Within r2SCAN meta-GGA, an AuSn(110) slab (P2₁/m) (outermost layer AuSn, subsurface AuSn) is found to have a surface energy of 0.4 J/m^2.
The (211) surface of Ta3Sb (Pm-3n) (ending in Ta over TaSb) was studied in r2SCAN meta-GGA, where its surface energy equals 2.1 J/m^2.
Within r2SCAN meta-GGA, a TiZn₂ Laves phase(10-11) slab (outermost layer a half layer of Zn, subsurface 2 Zn) is found to have a surface energy of 1.8 J/m^2.
a Ca₅Si₄(010) slab (C2/m) (outermost layer Ca₅Si₄, subsurface Ca₅Si₄) was studied in r2SCAN meta-GGA, where its surface energy equals 1.1 J/m^2.
Within r2SCAN meta-GGA, a VNiGe(001) slab (Pnma) (outermost layer V, subsurface Ge) is found to have a surface energy of 2.2 J/m^2.
a CoTi₂S₄(100) slab (C2/m) (outermost layer a half layer of Co, subsurface 2 S) was studied in r2SCAN meta-GGA, where its surface energy equals 0.7 J/m^2.
a Sr₃SiO(100) slab (Pnma) (outermost layer 2 Sr, subsurface Si) was studied in r2SCAN+rVV10, where its surface energy equals 0.8 J/m^2.
The (011) surface of Cs2Au2SnS4 (Fddd) (ending in Cs over S) was studied in r2SCAN+rVV10, where its surface energy equals 0.2 J/m^2.
a L12 NbIr₃(111) slab (outermost layer NbIr₃, subsurface NbIr₃) was studied in r2SCAN meta-GGA, where its surface energy equals 2.8 J/m^2.
Within r2SCAN meta-GGA, a LaY₂Ni₉(10-11) slab (R-3m) (outermost layer a half layer of La, subsurface Ni) is found to have a surface energy of 1.7 J/m^2.
a Ba₃SrIr₂O₉(001) slab (C2/c) (outermost layer a half layer of BaO, subsurface O and Ir) was studied in r2SCAN meta-GGA, where its surface energy equals 1.0 J/m^2.
a MgO(110) slab (Fm-3m) (outermost layer MgO, subsurface MgO) was studied in r2SCAN meta-GGA, where its surface energy equals 2.5 J/m^2. In the lab, MgO (Fm-3m) shows a surface energy of 1.2 J/m² (single crystal, solid-vapour).
a NiIr₂(110) slab (Immm) (outermost layer NiIr₂, subsurface NiIr₂) was studied in r2SCAN meta-GGA, where its surface energy equals 2.3 J/m^2.
Within r2SCAN+U, an AgCoPO₄(100) slab (P-1) (outermost layer O, subsurface O and AgP) is found to have a surface energy of 0.7 J/m^2.
Within r2SCAN meta-GGA, the (101) surface of AgFeS2 (I-42d) (ending in half a plane of S over Fe) is found to have a surface energy of 0.9 J/m^2.
Within r2SCAN meta-GGA, the (11-22) surface of SrPdWO6 (P312) (ending in half a plane of O over O, half a plane of O and SrPdW) is found to have a surface energy of 1.0 J/m^2.
Within r2SCAN+rVV10, a BiSnBS₄(10-1) slab (P2₁) (outermost layer SnS, subsurface 2 S) is found to have a surface energy of 0.2 J/m^2.
Within r2SCAN meta-GGA, the (11-20) surface plane of Ga₃O₃(PO₄) (R3m) (outermost layer GaO, subsurface O) is found to have a surface energy of 1.9 J/m^2.
The (100) surface of MgHg4Te5 (I-4m2) (ending in MgHg4Te5 over MgHg4Te5) was studied in r2SCAN+rVV10, where its surface energy equals 0.3 J/m^2.
Within r2SCAN meta-GGA, a Cs₂B₁₂H₁₂(110) slab (Fm-3) (outermost layer H, subsurface 2 H, B and B₂H₂) is found to have a surface energy of 0.1 J/m^2.
Within r2SCAN+rVV10, a K₃Os(SO₂)(CN)₄·H₂O(100) slab (P-1) (outermost layer a half layer of K, subsurface H) is found to have a surface energy of 0.3 J/m^2.
Within r2SCAN meta-GGA, the (11-20) surface of MnSe (P63mc) (ending in MnSe over MnSe) is found to have a surface energy of 0.5 J/m^2.
a C40 TaSi₂(10-11) slab (outermost layer a half layer of Si, subsurface Si) was studied in r2SCAN meta-GGA, where its surface energy equals 2.0 J/m^2.
Within r2SCAN meta-GGA, an α-CaF₂(331) slab (outermost layer F, subsurface Ca) is found to have a surface energy of 0.7 J/m^2. As measured, CaF2 (Fm-3m) has a surface energy of 0.45 J/m² (experimental).